{"compound": "α-cristobalite SiO2(101) with 4.9 single silanols per nm²", "system": "surface O atom (bonded to H and Si, and to Al of the adsorbate; 0.1 Å below the adsorbate-free surface's top heavy atom) beside the adsorbed product of the step O-AlEt2* → O-AlHEt* + CH2=CH2 (earlier: AlEt3 monomer binds at O-H and loses Et as C2H6), coverage 0.61 per nm²", "method": "HSE06 ΔSCF on r²SCAN+rVV10 geometries", "remark": "its lab check passed, but had no case like this; the product may have lower forms", "core-level O 1s binding energy (from the vacuum level of the adsorbate-free surface, calibrated to one measured line) [eV]": 539.96, "core-level O 1s binding-energy shift (relative to the substrate's own line) [eV]": 2.01}